Calculated properties

Within ωB97M-V//ωB97X-D3(BJ), gaseous WH2Cl3 (name: trichlorodihydridotungsten) (remark: not checked against measurements; a structure keeps a stray imaginary mode) is found to have a vertical ionization potential of 8.55 eV, an adiabatic ionisation energy of 8.33 eV, an electron affinity (vertical) of 1.76 eV and an adiabatic electron affinity EA_ad of 2.38 eV.
gaseous ZrEtCl (name: chloro(ethyl)zirconium) was studied in r2SCAN-D4//ωB97X-D3(BJ) (remark: not checked against measurements; a ground state's spin is unsure), where its vertical ionization potential equals 6.54 eV, its adiabatic ionisation energy equals 6.38 eV, its electron affinity (vertical) equals 0.60 eV and its adiabatic electron affinity EA_ad equals 0.70 eV.
Within B2GP-PLYP-D3(BJ)//ωB97X-D3(BJ), gaseous MoEtCl (name: chloro(ethyl)molybdenum) (remark: not checked against measurements) is found to have a vertical ionization potential of 7.85 eV, an adiabatic ionisation energy of 7.63 eV, an AEA (anion rearranges) of 1.04 eV and a VDE (rearranged anion) of 2.39 eV.
Within PBE0-D3(BJ)//ωB97X-D3(BJ), gaseous WOBr (name: bromooxotungsten) (remark: not checked against measurements) is found to have a vertical ionization potential of 9.00 eV, an adiabatic ionisation energy of 8.40 eV and an electron affinity (vertical) of 1.62 eV.